Simulation summary

Within r²SCAN, potassium diffusion via vacancies in cubic trinickel silicide (Pm3̄m) (at a Ni lattice site with a paired Ni vacancy, rich limits bounded by the pure elements or by spontaneously forming vacancies, no competing compounds included) (remark: this method missed its lab check; diffusion in real samples may be far faster) is found to have an Ea for diffusion, equilibrium cv, Ni-rich of 2.07 eV and an Ea for diffusion, equilibrium cv, Si-rich of 1.49 eV.
Si migration by the vacancy mechanism in Ni2Al3 (P-3m1) (on Al's site, paired with a vacancy of Al, rich limits set by the pure elements or spontaneous vacancies, ignoring other compounds) was studied in optB86b-vdW on r2SCAN geometries (remark: the same calculation in r2SCAN missed its lab check; diffusion in real samples may be far faster), where its Ea for diffusion, equilibrium cv, Ni-rich equals 2.77 eV and its Ea for diffusion, equilibrium cv, Al-rich equals 3.80 eV.
Fe migration by the vacancy mechanism in ZrN (Fm-3m) (on Zr's site, paired with a vacancy of Zr, rich limits set by the pure elements or spontaneous vacancies, ignoring other compounds) was studied in r²SCAN (remark: this method missed its lab check; diffusion in real samples may be far faster), where its Ea for diffusion, equilibrium cv, Zr-rich equals 5.20 eV and its Ea for diffusion, equilibrium cv, N-rich equals 2.98 eV.
Rhodium diffusion via vacancies in cubic platinum dialuminide (Fm3̄m) (at an Al lattice site with a paired Al vacancy, rich limits bounded by the pure elements or by spontaneously forming vacancies, no competing compounds included) was studied in r²SCAN (remark: this method missed its lab check; diffusion in real samples may be far faster), where its Ea for diffusion, equilibrium cv, Pt-rich equals 2.25 eV and its Ea for diffusion, equilibrium cv, Al-rich equals 3.70 eV.
Sc migration by the vacancy mechanism in IrO2 (P42/mnm) (on Ir's site, paired with a vacancy of Ir, rich limits set by the pure elements or spontaneous vacancies, ignoring other compounds) was studied in PBEsol on r2SCAN geometries (remark: the same calculation in r2SCAN missed its lab check; diffusion in real samples may be far faster), where its Ea for diffusion, equilibrium cv, Ir-rich equals 7.58 eV and its Ea for diffusion, equilibrium cv, O-rich equals 4.92 eV.
Lithium diffusion via vacancies in cubic ScAl (Pm3̄m) (at a Sc lattice site with a paired Sc vacancy, rich limits bounded by the pure elements or by spontaneously forming vacancies, no competing compounds included) was studied in PBEsol on r2SCAN geometries (remark: the same calculation in r2SCAN missed its lab check; the whole cell distorts, so it may depend on the cell's size; an upper bound; diffusion in real samples may be far faster), where its Ea for diffusion, equilibrium cv, Sc-rich equals 3.03 eV and its Ea for diffusion, equilibrium cv, Al-rich equals 2.10 eV.
Nickel diffusion via vacancies in hexagonal Ta₂AlC (P6₃/mmc) (occupying the Al lattice site, associated with a missing Al atom) was studied in optB86b-vdW on r2SCAN geometries (remark: the same calculation in r2SCAN missed its lab check; a lower path may be missing; diffusion in real samples may be far faster), where its Ea for diffusion, equilibrium cv, vs. bulk Al equals 3.70 eV.
Within PBEsol on r2SCAN geometries, Sn migration by the vacancy mechanism in NbAl3 (I4/mmm) (on Al's site, paired with a vacancy of Al, rich limits set by the pure elements or spontaneous vacancies, ignoring other compounds) (remark: the same calculation in r2SCAN missed its lab check; diffusion in real samples may be far faster) is found to have an Ea for diffusion, equilibrium cv, Nb-rich of 2.27 eV and an Ea for diffusion, equilibrium cv, Al-rich of 2.84 eV.